DFT results

formula & space group & theory & distance to the next valence band [eV] \\
\hline
ZnEr$_2$BaO$_5$ & Pnma, no. 62 & r²SCAN & 0.00 \\
CdPbTeO$_6$ & P$\bar{3}$1c, no. 163 & r²SCAN & 0.01 \\